Within PBEsol ΔSCF on r2SCAN+rVV10 geometries, a surface Ru atom (bonded to H and 9 Ru; level with the adsorbate-free surface's top heavy atom; one of 3 alike) beside the adsorbed product of the step aniline → NHPh* + H* (aniline dissociates at a bond to H) on Ru(0001) (clean surface) (surface coverage 0.99 nm⁻²) (remark: its lab check passed, but had no case like this; the product may have lower forms) is found to have a core-level Ru 3d5/2 binding energy (from the Fermi level, calibrated to one measured line) of 279.70 eV and a core-level Ru 3d5/2 binding-energy shift (relative to the substrate's own line) of -0.29 eV.